Simulation summary

r²SCAN predicts that Sc12ZnIn3 (#123) has a lattice parameter a of 4.497 angstrom and a c of 17.93 angstrom.